Within HSE, BaCuSn2 (space group Cmcm) (r2SCAN structure, axes c < a < b) is found to have a ballistic conductance per area (across the (111) plane) of 0.424 ×10¹⁵ S/m².